Calculated properties

crystal	system	method	remark	thermochemical threshold energy at 0 K [eV]
ion-pair production in the gas phase (e + LaCl2 → LaCl⁺ + Cl⁻ + e)	-	ωB97M-V//ωB97X-D3(BJ)	not checked against measurements	7.22
gas-phase negative ion formation via e⁻ + SnH3I → SnH2I⁻ + H	-	ωB97M-V//ωB97X-D3(BJ)	not checked against measurements	0.41
the gas-phase dissociative electron attachment e⁻ + Mo(MeCp)(CO) → Mo(CO) + MeCp⁻	-	PBE0-D3(BJ)//ωB97X-D3(BJ)	not checked against measurements; a ground state's spin is unsure	2.39
gas-phase dissociative electron attachment e⁻ + SiCl3(dmae) → SiCl3⁻ + dmae	dmae: 2-dimethylaminoethoxo	r2SCAN-D4//ωB97X-D3(BJ)	not checked against measurements	1.82
gas-phase dissociative ionization e⁻ + GeMe3(OSiH3) → GeMe3 + SiH3O⁺ (rearranged) + 2 e⁻	-	B2GP-PLYP-D3(BJ)//ωB97X-D3(BJ)	not checked against measurements	11.02
gas-phase dissociative electron attachment e⁻ + HfCl3(OPh) → HfCl2(OPh) + Cl⁻	-	PBE0-D3(BJ)//ωB97X-D3(BJ)	not checked against measurements	1.71
gas-phase dissociative electron attachment e⁻ + HfCp2Me → HfCpMe⁻ + Cp	-	PBE0-D3(BJ)//ωB97X-D3(BJ)	not checked against measurements	4.27
gas-phase negative ion formation via e⁻ + AlO2 → AlO + O⁻	-	B2GP-PLYP-D3(BJ)//ωB97X-D3(BJ)	not checked against measurements	2.53
gas-phase electron-impact dissociative ionization HfS2 + e⁻ → S⁺ + HfS + 2e⁻	-	B2GP-PLYP-D3(BJ)//ωB97X-D3(BJ)	not checked against measurements	14.86
gas-phase ion-pair formation e⁻ + InCl2(OEt) → InCl2⁻ + OEt⁺ (rearranged) + e⁻	-	r2SCAN-D4//ωB97X-D3(BJ)	not checked against measurements	5.90
gas-phase electron-impact dissociative ionization C4H2 + e⁻ → H⁺ + CHCCC + 2e⁻	parent molecule: butadiyne	PBE0-D3(BJ)//ωB97X-D3(BJ)	-	19.11
gas-phase dissociative ionization e⁻ + HfCp(NH2)3 → HfCp(NH2)2 + NH2⁺ + 2 e⁻	-	ωB97M-V//ωB97X-D3(BJ)	not checked against measurements	15.53
the gas-phase dissociative electron attachment e⁻ + GaF(OH)2 → GaF(OH) + OH⁻	-	CCSD(T)//ωB97X-D3(BJ)	not checked against measurements	2.63
gas-phase electron-impact dissociative ionization FeBr2(CO)4 + e⁻ → Br⁺ + FeBr(CO)4 + 2e⁻	-	r2SCAN-D4//ωB97X-D3(BJ)	not checked against measurements; the double hybrid and the other functionals disagree	13.75
gas-phase electron-impact dissociative ionization e + SnF4(CO) → SnF3(CO)⁺ + F + 2e	-	ωB97M-V//ωB97X-D3(BJ)	not checked against measurements	13.50
gas-phase dissociative ionization e⁻ + GeMe4 → GeMe3⁺ + CH3 + 2 e⁻	-	PBE0-D3(BJ)//ωB97X-D3(BJ)	not checked against measurements	9.61
process e⁻ + Ir(C2H4)(CO) → Ir(C2H4)⁻ + CO (DEA, gas phase)	-	CCSD(T)//ωB97X-D3(BJ)	not checked against measurements; a ground state's spin is unsure	1.37
gas-phase dissociative electron attachment e⁻ + Hacnac → CH3NHC(CH)CH3⁻ + CH3CO	parent molecule: 4-methylamino-3-penten-2-one	r2SCAN-D4//ωB97X-D3(BJ)	not checked against measurements	3.91
process e⁻ + SnCl3(NC4H8) → SnCl3⁻ + NC4H8 (DEA, gas phase)	ligand: pyrrolidino	PBE0-D3(BJ)//ωB97X-D3(BJ)	not checked against measurements	-1.69
gas-phase dissociative ionization e⁻ + SiF2(SMe) → SiF(SMe) + F⁺ + 2 e⁻	-	ωB97M-V//ωB97X-D3(BJ)	not checked against measurements	21.89
gas-phase dissociative electron attachment e⁻ + AlH(iPr) → AlH + iPr⁻	-	ωB97M-V//ωB97X-D3(BJ)	not checked against measurements	1.67
gas-phase dissociative electron capture by [TaCl5(thf)] producing Cl⁻ and neutral [TaCl4(thf)]	thf: tetrahydrofuran	ωB97M-V//ωB97X-D3(BJ)	not checked against measurements	-0.01
AlH⁺ + CF3 + 2e⁻ channel in electron ionization of gas-phase AlH(CF3)	-	B2GP-PLYP-D3(BJ)//ωB97X-D3(BJ)	not checked against measurements	9.98
the gas-phase dissociative ionization e⁻ + ZnH(NEt2) → ZnH + NEt2⁺ (rearranged) + 2 e⁻	-	PBE0-D3(BJ)//ωB97X-D3(BJ)	not checked against measurements	8.06